First-principles data

B₂NP (P-4m2) was studied in LDA, where its lowest optical phonon at the zone centre (negative if imaginary) equals 408.2 cm⁻¹.
intermetallic Li₂AuCu₃ (P4/mmm) (in the unit cell of Pd₂AuCu₃) was studied in optPBE-vdW, where its lowest optical phonon at the zone centre (negative if imaginary) equals 75.68 cm⁻¹.
Within N12, intermetallic Rh₂PtSn (P4/mmm) is found to have a lowest optical phonon at the zone centre (negative if imaginary) of 102.9 cm⁻¹.
intermetallic MnZnSn (P4/nmm) was studied in SevenNet-0 (machine-learned potential) (remark: not the ground state), where its lowest optical phonon at the zone centre (negative if imaginary) equals 75.84 cm⁻¹.
the yttrium ruthenium phosphide YRu₂P₂ (I4/mmm) (sheared by +3.38% between the [100] and [001] axes) was studied in PET-OMat-S (machine-learned potential), where its lowest optical phonon at the zone centre (negative if imaginary) equals 117.8 cm⁻¹.
Within PBEsol, chalcopyrite CdGeAs₂ is found to have a lowest optical phonon at the zone centre (negative if imaginary) of 41.35 cm⁻¹.
intermetallic TiNbAu (P4/nmm) (P = 16 GPa) was studied in HSE06, where its lowest optical phonon at the zone centre (negative if imaginary) equals 97.26 cm⁻¹.
Within PBEsol, MgZnS2 (R3m) is found to have a lowest optical phonon at the zone centre (negative if imaginary) of 72.21 cm⁻¹.
Au₂SiSe₃ (Cmc2₁) was studied in HSE06+D3, where its lowest optical phonon at the zone centre (negative if imaginary) equals 32.34 cm⁻¹.
Within r²SCAN, monoclinic Cu₂GeS₃ (+1.6% axial strain along [001] at fixed cross-section) is found to have a lowest optical phonon at the zone centre (negative if imaginary) of 69.21 cm⁻¹.
Within r²SCAN, intermetallic Pd₅Sn (R32) is found to have a lowest optical phonon at the zone centre (negative if imaginary) of 68.74 cm⁻¹.
Within r²SCAN, monoclinic AgCNS (sheared by +1.5% between the [010] and [100] axes) (remark: doubtful: it relaxed to a cell whose proportions differ from the given one's by over 8%) is found to have a lowest optical phonon at the zone centre (negative if imaginary) of 23.24 cm⁻¹, a mean electronic relative permittivity of 4.405 and a long-wavelength refractive index (mean over directions) of 2.099.